Computed values

Compound, Space group, System, Method, Volume [Å³ per atom]
monoclinic Si2(CN2)N2, "C2, monoclinic", no spin, r2SCAN meta-GGA, 12.9
rhombohedral Ag6VF12, "R-3, rhombohedral", -, r2SCAN meta-GGA, 15.0
LaCrTeO6, P-31c, -, r2SCAN meta-GGA, 13.4
cubic La3SnO, "Pm-3m, cubic", -, r2SCAN+rVV10, 25.6